First-principles data

With r2SCAN+rVV10, we obtain for calcium metavanadate in #12 a mass density of 3.65 g/cm^3, a formation energy ΔE_cp relative to the most competing phases of 8 meV atom⁻¹ and a cohesive energy of 6.08 eV/atom. With DFT-r2SCAN, we obtain for SrWBS5 in Pc a mass density of 4.10 g/cm^3, a formation energy ΔE_cp relative to the most competing phases of 138 meV atom⁻¹ and a cohesive energy of 4.84 eV/atom. With DFT-r2SCAN, we obtain for ordered CrMn2Ge0.5Si0.5C in #121 a mass density of 6.47 g/cm^3, a formation energy ΔE_cp relative to the most competing phases of 82 meV atom⁻¹, a cohesive energy of 4.45 eV/atom and a DOS at E_F of 0.47 per eV per atom. Calculations on inverse perovskite NSbSr3 with DFT-r2SCAN yield a mass density of 4.75 g/cm^3 and a formation energy ΔE_cp relative to the most competing phases of -98 meV atom⁻¹. Calculations on UZrMo4 in R3m with DFT-r2SCAN yield a mass density of 10.48 g/cm^3, a formation energy ΔE_cp relative to the most competing phases of 244 meV atom⁻¹, a cohesive energy of 5.43 eV/atom and a DOS at E_F of 1.11 per eV per atom. With r2SCAN+U+rVV10, we obtain for H2Ni18O19 in #166 a mass density of 6.56 g/cm^3 and a formation energy ΔE_cp relative to the most competing phases of 5 meV atom⁻¹. Calculations on Ba3FeN5W in #12 with DFT-r2SCAN yield a mass density of 6.48 g/cm^3 and a cohesive energy of 5.15 eV/atom. Calculations on NaNbO6Rh2 in #62 with r2SCAN+rVV10 yield a mass density of 6.18 g/cm^3, a formation energy ΔE_cp relative to the most competing phases of 40 meV atom⁻¹ and a cohesive energy of 5.49 eV/atom. Calculations on MnNTi in #129 with DFT-r2SCAN yield a mass density of 5.81 g/cm^3, a cohesive energy of 5.44 eV/atom and a DOS at E_F of 0.527 per eV per atom. Calculations on BSc4 in #164 with DFT-r2SCAN yield a mass density of 2.93 g/cm^3, a formation energy ΔE_cp relative to the most competing phases of 268 meV atom⁻¹, a cohesive energy of 4.46 eV/atom and a DOS at E_F of 0.67 per eV per atom. Calculations on CrMo2O6 in #58 with r2SCAN+U yield a mass density of 5.75 g/cm^3, a formation energy ΔE_cp relative to the most competing phases of 15 meV atom⁻¹ and a DOS at E_F of 0.25 per eV per atom. Calculations on Ti4Ru3Cu3 in P4/mmm (no spin) with DFT-r2SCAN yield a mass density of 8.23 g/cm^3, a cohesive energy of 5.43 eV/atom and a DOS at E_F of 0.598 per eV per atom. Calculations on Sb2Si2Te in #156 with r2SCAN+rVV10 yield a mass density of 5.11 g/cm^3, a formation energy ΔE_cp relative to the most competing phases of 250 meV atom⁻¹, a cohesive energy of 3.34 eV/atom and a DOS at E_F of 0.26 per eV per atom. With r2SCAN+rVV10, we obtain for BiLaPdS5 in #26 a mass density of 6.08 g/cm^3, a formation energy ΔE_cp relative to the most competing phases of 89 meV atom⁻¹ and a cohesive energy of 4.32 eV/atom. Calculations on Y5Si2 in C2/m (no spin) with DFT-r2SCAN yield a mass density of 4.38 g/cm^3, a cohesive energy of 4.81 eV/atom and a DOS at E_F of 0.678 per eV per atom. Calculations on Pt5Sb5Ta3 in #5 with DFT-r2SCAN yield a mass density of 11.83 g/cm^3, a formation energy ΔE_cp relative to the most competing phases of 57 meV atom⁻¹ and a cohesive energy of 5.49 eV/atom. Calculations on Fe4Ru7PdSn4 in P-43m with DFT-r2SCAN yield a mass density of 10.52 g/cm^3, a formation energy ΔE_cp relative to the most competing phases of -2 meV atom⁻¹, a cohesive energy of 5.14 eV/atom and a DOS at E_F of 0.21 per eV per atom. Calculations on Ca2SnPF3 in P-3m1 with DFT-r2SCAN yield a mass density of 3.85 g/cm^3, a formation energy ΔE_cp relative to the most competing phases of 12 meV atom⁻¹, a cohesive energy of 4.85 eV/atom and a DOS at E_F of 0.03 per eV per atom. Calculations on Be2Al6O11 in P-1 with DFT-r2SCAN yield a mass density of 3.75 g/cm^3, a formation energy ΔE_cp relative to the most competing phases of 79 meV atom⁻¹ and a cohesive energy of 6.35 eV/atom. Calculations on La2MnO6Sr in #11 with r2SCAN+U yield a mass density of 6.31 g/cm^3 and a formation energy ΔE_cp relative to the most competing phases of 41 meV atom⁻¹. With r2SCAN+U, we obtain for CuO in P42/mmc a mass density of 6.11 g/cm^3 and a formation energy ΔE_cp relative to the most competing phases of 9 meV atom⁻¹. When CuO (tenorite, C2/c) is measured, the density is 6.509 g/cm³ (X-ray). Calculations on KFeSiO4 in Cc with r2SCAN+U yield a mass density of 2.91 g/cm^3 and a formation energy ΔE_cp relative to the most competing phases of -13 meV atom⁻¹. With r2SCAN+U, we obtain for LiCoVO4 in C2/c a mass density of 4.27 g/cm^3. Measurements on LiCoVO4 (spinel, Fd-3m) find a density of 4.238 g/cm³ (X-ray density). With DFT-r2SCAN, we obtain for Ti2NbAl2 in C2/m a mass density of 4.89 g/cm^3, a formation energy ΔE_cp relative to the most competing phases of 29 meV atom⁻¹, a cohesive energy of 4.97 eV/atom and a DOS at E_F of 0.47 per eV per atom.